| crystal | system | theory | remark | result |
|---|---|---|---|---|
| Ti-site-substituted SrTiO$_3$ in the perovskite structure (1 Zr per 4 f.u.) | (001)-oriented film fully strained on LaNiO$_3$, P4 symmetry, pseudocubic axes a ≤ b | DFT (LDA) | the same calculation in r2SCAN+rVV10 missed its lab check; for one orientation of the dopants; the cell is polar, so this may be a frozen ferroelectric's response; r2SCAN+rVV10 missed a lab check of how strain shifts anatase's soft mode; omits the quantum motion that keeps real SrTiO3 non-polar | frequency of the soft mode polarized along a 210 cm⁻¹; frequency of the soft mode polarized along b 210 cm⁻¹; soft TO mode frequency for E ∥ c 145 cm⁻¹; soft-mode fraction of the ionic dielectric tensor component ε$_{ion}$,aa 0.48; soft-mode dielectric strength normalised to the sum over all polar phonons (E ∥ b) 0.48; fractional soft-mode contribution to ε$_{ion}$ along c 0.29 |
| wurtzite GaN with a nitrogen vacancy at a 180° domain wall on the (21$\bar{3}$0) plane | kinked IDB*, kink spacing 2½ cells, migrating by kink motion, charge state +3, one defect per 87 Å² of wall | r²SCAN+rVV10 | not checked against measurements; one structure has almost no gap; the spin state differs between the structures; an electronic state is unsure; uncorrected for its images' field, which can attract the wall | domain-wall binding energy of the defect (positive = bound) 0.463 eV; absolute domain-to-domain energy difference of the defect 0.000 eV |